Q: What does HSE06 give for a (001)-oriented K$_{2}$Na$_{2}$ThO$_{4}$ surface (C2/m) (thickness t = 21.3 Å)?
A: The calculated bandgap is 2.65 eV.

Task: estimate the r²SCAN result for the (100) surface of RaSr2F6 (I4/mmm) (6.3 Å film).
Answer: calculated bandgap 5.87 eV

Q: What does BEEF-vdW give for Ni2InSnBi2 (P42/mcm)?
A: The calculated bandgap is 0.00 eV.

Q: What does PBEsol+DMFT give for a (100)-oriented YFe$_{2}$BSi surface (I4mm) (thickness t = 7.4 Å)?
A: The calculated bandgap is 0.00 eV.

Q: What does HSEsol give for HfTaSe$_{2}$Te$_{2}$ (P2/m)?
A: The calculated bandgap is 0.00 eV.

Task: estimate the r²SCAN result for a (100)-oriented BaAg$_{2}$BiAs surface (P4/nmm) (thickness t = 7.0 Å).
Answer: calculated bandgap 0.00 eV

Q: What does HSE06 give for a (100)-oriented Sc$_{5}$CO$_{5}$ surface (C2/m) (thickness t = 9.4 Å)?
A: The calculated bandgap is 0.00 eV.

Task: estimate the HSE06 result for a (110)-oriented Ir$_{3}$Ga$_{2}$Al surface (P4/mmm) (thickness t = 8.5 Å).
Answer: calculated bandgap 0.00 eV

Q: What does GW (G0W0 from r²SCAN) give for LaBiO2IBr (Imm2)?
A: The calculated bandgap is 3.23 eV.

Task: estimate the r²SCAN+SOC result for the (0001) surface of Pt7Ag2 (P-31m) (6.9 Å film).
Answer: calculated bandgap 0.00 eV

Q: What does PBEsol+DMFT give for the (100) surface of CaMnFeGe2 (I-4m2) (3.9 Å film)?
A: The calculated bandgap is 0.00 eV.

Q: What does r²SCAN give for the (100) surface of In2AlAs2Sb (I-4m2) (10.8 Å film)?
A: The calculated bandgap is 0.80 eV.

Task: estimate the TASK result for a (111) slab of Nb (thickness ~11 Å, W replacing the outermost Nb atoms).
Answer: calculated bandgap 0.00 eV

Q: What does LDA give for a (100)-oriented ZnSe surface (P4$_{2}$/mnm) (thickness t = 10.3 Å)?
A: The calculated bandgap is 1.93 eV.
In the lab, bulk ZnSe (zincblende, F-43m) shows a band gap of 2.7 eV (298 K).

Task: estimate the HSE06 result for a (001)-oriented YZn$_{2}$Ge$_{2}$ surface (Cmcm) (thickness t = 7.9 Å).
Answer: calculated bandgap 0.00 eV

Task: estimate the HISS result for the (010) surface of CdHgSeTe (Pmc21) (7.7 Å film).
Answer: calculated bandgap 1.79 eV

Q: What does HSE06 give for a (10$\bar{1}$0)-oriented Ni$_{2}$AuIn surface (P6mm) (thickness t = 14.6 Å)?
A: The calculated bandgap is 0.00 eV.

Task: estimate the B3LYP result for BiSb$_{3}$SeTe$_{5}$ (Pm).
Answer: calculated bandgap 0.79 eV

Q: What does r²SCAN give for a (010)-oriented Mn$_{3}$Fe$_{2}$Co surface (Cmm2) (thickness t = 3.9 Å)?
A: The calculated bandgap is 0.00 eV.

Task: estimate the HSE06 result for SrV2O6 (C2/m).
Answer: calculated bandgap 3.99 eV

Q: What does HSEsol give for an ultrathin sheet of NbWS$_{2}$Te$_{2}$ (Cm) (1L)?
A: The calculated bandgap is 0.00 eV.

Q: What does PBEsol+DMFT give for a (11$\bar{2}$0)-oriented Co$_{4}$PtNi surface (P6/mmm) (thickness t = 6.0 Å)?
A: The calculated bandgap is 0.00 eV.

Task: estimate the HSE06 result for a (010)-oriented ordered Zr$_{0.75}$Ti$_{0.25}$O$_{2}$ surface (Cmmm) (thickness t = 10.2 Å).
Answer: calculated bandgap 3.34 eV

Task: estimate the PBEsol+DMFT result for a (110)-oriented IrRh surface (Pmmn) (thickness t = 4.4 Å).
Answer: calculated bandgap 0.00 eV

Q: What does TM give for a (100)-oriented MgHg$_{2}$Te$_{3}$ surface (Cmc2$_{1}$) (thickness t = 6.9 Å)?
A: The calculated bandgap is 1.87 eV.

Task: estimate the HISS result for a (110)-oriented SrAuAg surface (Pnma) (thickness t = 7.9 Å).
Answer: calculated bandgap 0.00 eV

Task: estimate the r²SCANh result for SrScAgTe2Se (Cmc21).
Answer: calculated bandgap 1.27 eV

Task: estimate the HSE12s result for a sheet of NbSe2Cl2 (P-1) (1 layer).
Answer: calculated bandgap 2.14 eV

Task: estimate the PBEsol result for a (010)-oriented Ti$_{3}$In$_{2}$Se$_{6}$ surface (C2/m) (thickness t = 10.6 Å).
Answer: calculated bandgap 0.00 eV

Q: What does r²SCAN+rVV10 give for a (100)-oriented CaPt$_{2}$Ga$_{2}$ surface (P4/nmm) (thickness t = 8.2 Å)?
A: The calculated bandgap is 0.00 eV.

Task: estimate the HSE06 result for Sr$_{2}$SH$_{2}$ (P$\bar{3}$m1).
Answer: calculated bandgap 2.81 eV

Task: estimate the r²SCAN result for GdCoSi$_{3}$ (Fmm2).
Answer: calculated bandgap 0.00 eV